compound  case  theory  remark  binding energy of the occupied level numbered 1 from the HOMO, degenerate sets counted once [eV]  binding energy of the occupied level numbered 2 from the HOMO, degenerate sets counted once [eV]  binding energy of the occupied level numbered 3 from the HOMO, degenerate sets counted once [eV]  binding energy of the occupied level numbered 4 from the HOMO, degenerate sets counted once [eV]  binding energy of the occupied level numbered 5 from the HOMO, degenerate sets counted once [eV]
gaseous BO  name: boron monoxide  G0W0@ωB97X-D3(BJ)//ωB97X-D3(BJ)  not checked against measurements  13.2  13.9  15.7  16.1  31.2